## CoGa(110)/MnTe(10-12) interface, fit 2
r2SCAN+rVV10 with HSE06 band edges results
remark: this method failed a lab check: a barrier's change between two metals on one substrate
electron barrier: 0.537 eV
hole barrier: 0.528 eV

## AlInAs₂(100) [zincblende (110)] on top of ScAlN₂(010) [wurtzite (10-10)]
r2SCAN+rVV10 with HSE06 band edges results
valence offset (film less substrate): 1.93 eV
conduction offset (film less substrate): -0.886 eV

## interface of InP with In₀.₅₆₂₅Ga₀.₄₃₇₅As₀.₉₃₇₅P₀.₀₆₂₅, (001) orientation, at the in-plane lattice constant of InP
HSE06+SOC results
electron barrier from the first layer into the second: -0.310 eV
hole barrier from the first layer into the second: -0.415 eV
calculated first layer's gap: 1.38 eV
calculated second layer's gap: 0.659 eV

## KLaO₂(0001) with a rock-salt NbN(100) overlayer
r2SCAN+rVV10 results
remark: this method failed a lab check: work of separation
work of separation: 0.294 J/m²

## BaH₂(001) with a RuGa₂(001) overlayer
r2SCAN+rVV10 results
work of separation: 1.41 J/m²
shortest distance across: 1.66 Å
interface dipole: 2.58 eV

## R-3m PtCoO2(01-12) on I-42m Cu2CdSnTe4(101)
r2SCAN+rVV10 results
remark: this method failed a lab check: work of separation
work of separation: 1.23 J/m²

## hexagonal C(0001)/CsGeI₃(11-20) interface
r2SCAN+rVV10 with HSE06 band edges results
remark: this method failed a lab check: a barrier's change between two metals on one substrate
electron barrier: 0.136 eV
hole barrier: 0.932 eV

## Fm-3m Pd(100) on P4/nmm WO3(001)
r2SCAN+rVV10 with HSE06 band edges results
remark: this method failed a lab check: a barrier's change between two metals on one substrate
electron barrier: -0.343 eV
hole barrier: 2.01 eV

## BiInO₃(110) with a TbHg(100) overlayer
r2SCAN+rVV10 results
remark: this method failed a lab check: work of separation
work of separation: 4.19 J/m²

## Fm-3m Cu(100) on Fd-3m Gd2Sn2O7(110)
r2SCAN+rVV10 with HSE06 band edges results
remark: this method failed a lab check: a barrier's change between two metals on one substrate; 4f levels left out
electron barrier: 1.51 eV
hole barrier: 3.04 eV

## cubic TaN(100) with a Pt₃Si(10-1) overlayer
r2SCAN+rVV10 results
work of separation: 2.64 J/m²
shortest distance across: 2.47 Å
contact potential: 2.09 eV

## BaHfN₂(001) with a Fe(100) overlayer
r2SCAN+rVV10 results
shortest distance across: 2.01 Å
interface dipole: 3.20 eV